Simulation summary

crystal, symmetry, method, result
orthorhombic Sc2RuB6 (scandium ruthenium boride), Pbam, DFT (r2SCAN), interband ε2 (0.5 eV) 21; interband ε2 (0.75 eV) 17; interband ε2 (1 eV) 15; interband ε2 (1.25 eV) 17; interband ε2 (1.5 eV) 17; interband ε2 (2 eV) 19
monoclinic CaLaMgTaO6, Pc, DFT (r2SCAN), mean Bader charge (Ca) 1.61 e; mean Bader charge (La) 2.15 e; mean Bader charge (Mg) 1.76 e; mean Bader charge (Ta) 2.97 e; mean Bader charge (O) -1.41 e